## CF4 on a (2×1)-O overlayer at threefold hollows on Mo(110), θ_O = 1/2 ML, undissociated, 0.89 molecules/nm²
r²SCAN+rVV10 results
shortest nonbonded distance from adsorbate F to surface Mo: 3.33 Å
largest change in C-F bond length on adsorption: 0.008 Å

## Cu(111) with adsorbed CH3CN
detailed balance with unit sticking on optB88-vdW//rev-vdW-DF2 results
remark: the same calculation in rev-vdW-DF2 missed its lab check on binding energies
log10 of the desorption rate constant in s⁻¹ (200 °C): 10.3
log10 of the desorption rate constant in s⁻¹ (300 °C): 11.1
log10 of the desorption rate constant in s⁻¹ (400 °C): 11.5

## Mo(NH2)Cl4 adsorbed on Mo/N-terminated β-Mo2N(001)
r²SCAN+rVV10//rev-vdW-DF2 results
remark: the same calculation in rev-vdW-DF2 missed its lab check; may include the slab's own magnetism
formation energy (against Mo(s), HCl(g), NH3(g) and H2(g)): -8.07 eV

## rutile TiO2 with 2 Y for Ti and 1 O vacancy in 8 formula units, lowest arrangement found, (110) film at +2% biaxial strain, space group Imm2, the ideal rutile cell's axes a ≤ b
r²SCAN+rVV10 results
remark: not checked against measurements; for one orientation of the dopants; undoped rutile TiO2 comes out much too soft; includes local shifts around the defects
mean polar displacement of Ti along a: 0.075 Å
mean polar displacement of Ti along b: 0.075 Å
mean polar displacement of Ti along c: 0.000 Å
ionic polarization from formal charges: 10.0 μC/cm²

## SiC in P63mc, interstitial He at the single Shockley stacking fault (4,2) on (0001), 6H polytype, Zhdanov numbers counted towards the Si face, charge 0
HSE06 on r²SCAN geometries results
remark: not checked against measurements
segregation energy (on the lowest site in or beside the fault, negative if bound): 0.000 eV

## gaseous WH6, name: tungsten hexahydride
ωB97M-V//ωB97X-D3(BJ) results
W 5d share of the extra electron's orbital in the relaxed anion: 100 %
root-mean-square radius of the extra electron's orbital in the relaxed anion: 1.2 Å

## gas-phase reaction BMe2(NEtMe) → BHMe2 + MeN=CHMe
transition-state theory on r²SCAN-D4//PBE0-D3(BJ) results
remark: not checked against measurements
log10 of the high-pressure rate constant in s⁻¹ (200 °C): -11.3
log10 of the high-pressure rate constant in s⁻¹ (300 °C): -7.1
log10 of the high-pressure rate constant in s⁻¹ (400 °C): -4.0

## rutile cell of 8 TiO2 formula units in which silicon replaces 1 of the titanium atoms, (110) epilayer with +2% biaxial strain, sp. gr. C2
r²SCAN+rVV10 results
remark: not checked against measurements; for one orientation of the dopants
effective coordination number of Si: 5.1
largest displacement of Si from its ideal site: 0.23 Å
largest displacement of O from its ideal site: 0.18 Å

## bare TiN(100) slab, reaction MoCp2H2 → MoH2(C5H5)* + C5H5* (MoCp2H2 = bis(cyclopentadienyl)dihydridomolybdenum) at a full inhibitor layer of bis(dimethylamino)dimethylsilane (bound by SiMe2(NMe2)2 → SiC4H12N* + C2H6N*; 1.1 per nm²), in-plane cell area 1.78 nm², pressure of the gas 10 Pa
transition-state theory on rev-vdW-DF2//r²SCAN+rVV10 results
remark: not checked against measurements; its electronic state is in doubt; with estimated vibrations
log10 of the net rate per site in s⁻¹, ignoring competing reactions (150 °C): -24.3
log10 of the net rate per site in s⁻¹, ignoring competing reactions (250 °C): -19.9
log10 of the net rate per site in s⁻¹, ignoring competing reactions (350 °C): -16.8

## anatase TiO2 in I41/amd, Mn migration by the interstitial mechanism, path: the lowest for long-range travel, charge +3
r2SCAN meta-GGA results
remark: the supercell may bias an open shell's anisotropy; not checked against measurements
slope of the migration barrier with tensile biaxial strain in the (001) plane: 53 meV/%
slope of the migration barrier with tensile strain under uniaxial stress along [100] (minimum over orientations): -49 meV/%
slope of the migration barrier with tensile strain under uniaxial stress along [100] (maximum over orientations): 92 meV/%

## Ruddlesden-Popper phase Sr2TiO4 with 1 Ba substituted for Sr in a cell of 4 formula units, space group P4mm, zero stress
DFT (PBEsol) results
remark: not checked against measurements
calculated band gap: 1.96 eV

## an O vacancy holding one H in amorphous In-Ga-Zn oxide (In:Ga:Zn = 2:1:1)
HSE06 hybrid DFT results
remark: a learned potential made the glass; not checked against measurements; the RPA puts such levels lower in energy; some of its traps are shallow in r2SCAN, and may ionise in a larger cell
standard deviation over sites of the transition level (+1/-1): 0.28 eV
standard deviation over sites of the transition level (+1/-1, after any downhill hop at each charge): 0.23 eV

## amorphous HfO2 with 6.7 OH per nm², reaction C4H10O3P* + H2 → BuPO3H2 + H* at a full inhibitor layer of butylphosphonic acid (bound by BuPO3H2 + OH* → PC4H10O3* + H2O; 3.3 per nm²), 1.19 nm² cell, gas at 10 Pa
transition-state theory on HSE06-D3(BJ)//r²SCAN+rVV10 results
remark: r2SCAN+rVV10 missed its lab check on layers' densities and losses; one patch of a glass that a learned potential made; the loss may only thin the layer
log10 of the net rate per site in s⁻¹, ignoring competing reactions (150 °C): -34.2
log10 of the net rate per site in s⁻¹, ignoring competing reactions (250 °C): -25.6
log10 of the net rate per site in s⁻¹, ignoring competing reactions (350 °C): -19.8
log10 of the net rate per site in s⁻¹, ignoring competing reactions (450 °C): -15.7

## free pair of neutral neon and titanium atoms, lowest-lying state found, unrestricted orbitals
scalar-relativistic CCSD(T) results
remark: unlike r2SCAN's
net number of unpaired spins (0.125 Å apart): 0.00
net number of unpaired spins (0.15 Å apart): 0.00
net number of unpaired spins (1.8 Å apart): 2
net number of unpaired spins (2 Å apart): 2
net number of unpaired spins (2.2 Å apart): 2
net number of unpaired spins (2.4 Å apart): 2

## monoclinic ZrO2 in P21/c, As on Zr's site, charge 0, spin 1/2, about C1 symmetry, nucleus: O with 3 Zr at 2.09 to 2.21 Å, 2.51 Å from the atom with the most spin
HSE06 hybrid DFT results
remark: this charge is never the stable one
net p spin on the atom (in its PAW sphere): 0.032 electrons

## Ta in Im-3m, cubic, jump of one solute Re atom into a neighboring Ta vacancy, 2.86 Å hop along (0.5, 0.5, 0.5) in fractional coordinates
RPBE + a wind-force scattering model results
remark: the same calculation in r2SCAN missed its lab check; its sign is often wrong in transition metals
electron-wind coefficient K, the wind's effective charge times the resistivity (negative if pushed along the electron flow) (current along the jump): 104 μΩ cm

## H interstitial in amorphous In-Ga-Zn-O (In:Ga:Zn = 1:2:1), 171-atom supercell, sample 2
HSE06 hybrid DFT results
remark: a learned potential made the glass; the activation energy is too high, to judge by measurements
long-range migration barrier from the deepest site (charge +1): 1.28 eV

## the gas-phase dissociative electron attachment e⁻ + Ag(NH3) → Ag⁻ + NH3
PBE0-D3(BJ)//ωB97X-D3(BJ) results
remark: not checked against measurements
thermochemical threshold energy at 0 K: -0.88 eV

## gaseous S(OH)2⁺, doublet, cation of: dihydroxosulfur
ωB97X-D3(BJ) results
shortest S-O distance (center to ligand): 1.541 Å
longest S-O distance (center to ligand): 1.566 Å
O-S-O angle: 102 degrees

## gaseous ZrCl3(NMe2), name: trichloro(dimethylamido)zirconium
ωB97M-V//ωB97X-D3(BJ) results
N 2p share of the orbital emptied by vertical ionization: 62 %
H 1s share of the orbital emptied by vertical ionization: 16 %
Zr 4d share of the orbital emptied by vertical ionization: 9 %
Cl 3p share of the orbital emptied by vertical ionization: 7 %
C 2p share of the orbital emptied by vertical ionization: 4 %
root-mean-square radius of the orbital emptied by vertical ionization: 1.7 Å

## an isolated pair of neutral Rb and Te atoms, lowest electronic state found, spin-unrestricted
scalar-relativistic r²SCAN results
net number of unpaired spins (0.7 Å apart): 1
net number of unpaired spins (0.8 Å apart): 1
net number of unpaired spins (0.9 Å apart): 1
net number of unpaired spins (1 Å apart): 1
net number of unpaired spins (1.1 Å apart): 1
net number of unpaired spins (1.2 Å apart): 1

## (101) surface of α-cristobalite SiO2 with a single-silanol density of 4.9 nm⁻², adsorbed product of the step O-H* + InMe3 → O-InMe2* + CH4, adsorbed at a surface density of 0.61 × 10¹⁴ per cm²
r²SCAN on r²SCAN+rVV10 geometries results
remark: the product may have lower forms
shift of the vacuum level by the adsorbate (relative to the adsorbate-free surface): -0.27 eV

## anatase TiO2 supercell of 8 formula units with 2 In and 1 Mo substituting for Ti, lowest in energy of the arrangements tried, cell shape and volume relaxed, space group P1, parent anatase cell axes with a ≤ b
r²SCAN+rVV10 results
remark: not checked against measurements
lattice constant a: 3.778 Å
lattice constant b: 3.806 Å
lattice constant c: 10.212 Å
volume per formula unit: 36.66 Å³
largest deviation of a cell angle from 90°: 2.5 degrees

## [001] asymmetric tilt Σ5 (670)/(9-20) GB of fcc-Ir
DFT (PBEsol) results
remark: the same calculation in r2SCAN missed its lab check
grain boundary energy: 1.997 J/m²